Computed values

## LiCa2YSe4 in No. 10
DFT-r2SCAN results
average volume per atom: 24.7 Å³/atom

## SrMg9Ir2 in I41/amd
DFT-r2SCAN results
average volume per atom: 21.5 Å³/atom

## CrMnRh6 in No. 123
DFT-r2SCAN results
average volume per atom: 13.7 Å³/atom

## Mn4Ga11 in No. 2
DFT-r2SCAN results
average volume per atom: 15.4 Å³/atom